Calculated properties

crystal & symmetry & method & result \\
\hline
AuCu3-type ScIn3 & Pm-3m & PBE & D(E) averaged from about 0.4 eV below to about 0.4 eV above E$_F$ 0.488 states/eV per atom \\
SrLa$_3$Bi$_2$ & Immm, #71 & vdW-DF & D(E) averaged from about 0.4 eV below to about 0.4 eV above E$_F$ 1.159 states/eV per atom \\
La3Cd2Hg & P-3m1 & r2SCAN & D(E) averaged from about 0.4 eV below to about 0.4 eV above E$_F$ 1.060 states/eV per atom; mixing energy relative to LaCd and LaHg in the Pm$\bar{3}$m structure 1.742 meV atom⁻¹ \\
K & Im-3m & r2SCAN+D4 & D(E) averaged from about 0.4 eV below to about 0.4 eV above E$_F$ 0.706 states/eV per atom \\
Sc$_6$InSnC$_2$ & Fm$\bar{3}$m, #225 & LDA & D(E) averaged from about 0.4 eV below to about 0.4 eV above E$_F$ 0.345 states/eV per atom; mixing energy relative to Sc$_3$InC and Sc$_3$SnC in the Pm$\bar{3}$m structure -12.37 meV atom⁻¹ \\
B2 RuAl & Pm-3m & PBE & D(E) averaged from about 0.4 eV below to about 0.4 eV above E$_F$ 0.727 states/eV per atom \\
YRu$_3$B$_2$ & P6/mmm, #191 & vdW-DF-cx & D(E) averaged from about 0.4 eV below to about 0.4 eV above E$_F$ 0.677 states/eV per atom \\
fcc elemental lithium & - & PBE & D(E) averaged from about 0.4 eV below to about 0.4 eV above E$_F$ 0.475 states/eV per atom; total energy with respect to the body-centered cubic phase -5.66 meV atom⁻¹ \\